PET-OMAD-S (machine-learned potential) predicts that CaF2 (Pnma) has a softest optical mode frequency at q = 0 (negative if unstable) of 83.39 cm^-1. MACE-MPA-0 (machine-learned potential) predicts that sulvanite-type Cu3NbS4 (+2% uniaxial strain along [001], other dimensions held) has a softest optical mode frequency at q = 0 (negative if unstable) of 75.37 cm^-1. optB88-vdW gives InTe (C2/m) a softest optical mode frequency at q = 0 (negative if unstable) of 44.86 cm^-1. rev-vdW-DF2 gives WOS (P-6m2) a softest optical mode frequency at q = 0 (negative if unstable) of 20.38 cm^-1. MACE-MPA-0 (machine-learned potential) gives SrSnHf2O6 (P4/mmm) a softest optical mode frequency at q = 0 (negative if unstable) of -139.3 cm^-1. AM05 gives B2 CoGa (-1.2% uniaxial strain along [110]) a softest optical mode frequency at q = 0 (negative if unstable) of 239.5 cm^-1. PET-OMat-S (machine-learned potential) predicts that a 2D sheet of LuTe3 has a softest optical mode frequency at q = 0 (negative if unstable) of 21.98 cm^-1. PBE gives Al4AsSb2P (Pm) a softest optical mode frequency at q = 0 (negative if unstable) of 48.79 cm^-1.